Calculated properties

Within HISS, MgBeGe2As4 (I-4) is found to have a calculated E_g (direct) of 1.954 eV and an orientationally averaged effective hole mass (harmonic average) of 0.222 m_0.
NaAlS2 (R-3m) was studied in evGW0@r²SCAN, where its calculated E_g (direct) equals 4.906 eV.
Within DD-RSH-CAM, ScInS3 (scandium indium sulfide) (P2_1/m) (uniaxial strain ε = -0.75% along [010]) is found to have a calculated E_g (direct) of 3.487 eV.
InTaO4 (indium tantalum oxide) (Cmmm) (shear strain of +4.5% between the [010] and [100] directions) was studied in HISS, where its calculated E_g (direct) equals 5.005 eV.